{"compound": "SrIrGe2", "space_group": "R-3m", "system": "+2.25% biaxial strain in the (0001) plane", "method": "DFT-LDA", "volume per atom [Å³ per atom]": 20.7}
{"compound": "Ba2ZrTiS6", "space_group": "Fm-3m, No. 225", "method": "HSE06 hybrid DFT", "calculated minimum direct band gap [eV]": 0.744, "directionally averaged hole effective mass (harmonic mean) [m_0]": 0.558}
{"compound": "ZrNiAgAl", "space_group": "P-3m1, No. 164", "method": "HSE06 hybrid DFT", "volume per atom [Å³ per atom]": 16.5}
{"compound": "AgPt", "space_group": "P4/nmm, No. 129", "system": "4/4 superlattice", "method": "HSE06 hybrid DFT", "volume per atom [Å³ per atom]": 16.3}
{"compound": "Cu8Ag", "space_group": "I4/mmm, No. 139", "method": "HSE06 hybrid DFT", "electronic density of states near the Fermi level (within about 0.2 eV) [states/eV per atom]": 0.236}
{"compound": "CsInBr2", "space_group": "R-3m, No. 166", "method": "GGA-PBEsol", "calculated electronic band gap [eV]": 2.35}
{"compound": "CrGa2S4", "space_group": "P-3m1, No. 164", "system": "biaxial ε∥ = -0.75%, (0001) plane", "method": "DFT-LDA", "electronic density of states near the Fermi level (within about 0.2 eV) [states/eV per atom]": 0.611, "spin polarization ratio near the Fermi energy [%]": 46.98, "maximum site-projected spin moment [μ_B]": 2.799}
{"compound": "In2GaAlAs4", "space_group": "P-4m2, No. 115", "method": "mBJ", "calculated minimum direct band gap [eV]": 1.169}
{"compound": "AlScGe2O7", "space_group": "C2, No. 5", "method": "HSE06+BSE", "refractive index n at 589 nm with electron-hole interaction": 1.974}
{"compound": "CaZnP", "space_group": "C2/m, No. 12", "system": "uniaxial strain ε = +3% along [010]", "method": "HSE06 hybrid DFT", "remark": "without LO-TO splitting", "maximum zone-center phonon frequency (no LO-TO splitting) [1/cm]": 283}
{"compound": "CsCl-type CoSi", "space_group": "Pm-3m", "method": "OFR2", "magnetic moment per atom [μ_B/atom]": 0.35}
{"compound": "Ti6CdCu2", "space_group": "Fmmm, No. 69", "method": "MACE-MPA-0 (machine-learned potential)", "remark": "doubtful: the cell and its end members may not have kept one structure", "formation energy referenced to the I4/mmm phases of Ti2Cd and Ti2Cu [meV/atom]": 46.57}
{"compound": "Rh2CuNi3", "space_group": "Cmmm, No. 65", "method": "r2SCAN+rVV10", "magnetic moment per atom [μ_B/atom]": 0.69}
{"compound": "CaLi2AlS4", "space_group": "I-42m", "method": "r2SCAN meta-GGA", "density [g/cm3]": 2.214, "avg. NN distance rNN [angstrom]": 2.373, "unit-cell parameter a [angstrom]": 6.487, "lattice constant c [angstrom]": 7.457, "average distance from the Li site to its 4 nearest neighbors [angstrom]": 2.424}
{"compound": "HgCd4SeTe4", "space_group": "R3m, No. 160", "system": "biaxial ε∥ = -0.75%, (0001) plane", "method": "GGA-PBEsol", "remark": "without LO-TO splitting", "maximum zone-center phonon frequency (no LO-TO splitting) [1/cm]": 182}
{"compound": "double perovskite Ba2YSbO6", "space_group": "Fm-3m", "method": "DFT-LDA", "remark": "without LO-TO splitting", "maximum zone-center phonon frequency (no LO-TO splitting) [1/cm]": 765}
{"compound": "CsNaMg2AsP", "space_group": "Imm2, No. 44", "method": "GGA-PBEsol", "bulk modulus K [GPa]": 22}
{"compound": "Zn7SeS5Te", "space_group": "Cm", "method": "r2SCAN+D3(BJ)-ATM", "volume per atom [Å³ per atom]": 20.9}
{"compound": "Ca2CoPt3", "space_group": "R-3m, No. 166", "method": "GGA-PBEsol", "remark": "not the ground state; without LO-TO splitting", "maximum zone-center phonon frequency (no LO-TO splitting) [1/cm]": 245}
{"compound": "Ca2SeF2", "space_group": "I4/mmm, No. 139", "method": "HLE17", "directionally averaged hole effective mass (harmonic mean) [m_0]": 0.841}
{"compound": "Pb2AlTaO6", "space_group": "Fm-3m, No. 225", "system": "biaxial ε∥ = -1%, (001) plane", "method": "DFT-LDA", "volume per atom [Å³ per atom]": 11.5}
{"compound": "Au2Ni2SnSb", "space_group": "I4mm, No. 107", "method": "SevenNet-l3i5 (machine-learned potential)", "Hill-averaged shear modulus GH [GPa]": 28.01, "aggregate Young's modulus Y (VRH) [GPa]": 77.61, "elastic stiffness c11 [GPa]": 145.3, "elastic stiffness c12 [GPa]": 83.25, "elastic stiffness c13 [GPa]": 95.66, "elastic stiffness c33 [GPa]": 190.2}
{"compound": "BaMnWO6", "space_group": "P312, No. 149", "system": "uniaxial strain ε = +1% along [11-20]", "method": "HSE06 hybrid DFT", "maximum site-projected spin moment [μ_B]": 2.770, "strain energy [meV/atom]": 0.682, "σ_uniaxial (tensile > 0) [GPa]": 1.535}
{"compound": "ordered Ge0.625Si0.375", "space_group": "Pm, No. 6", "system": "biaxial ε∥ = +1.2%, (001) plane", "method": "r2SCAN meta-GGA", "calculated electronic band gap [eV]": 0.37}